When the Al_Si–Al_Si center in quartz (SiO2) (P3_221) (charge -1, spin 1/2, about C1 symmetry, nucleus: O with 2 Al at 1.81 to 1.82 Å, with the most spin) is calculated with HSE, the Np↑ − Np↓ in the atom's PAW sphere is 0.696 electrons.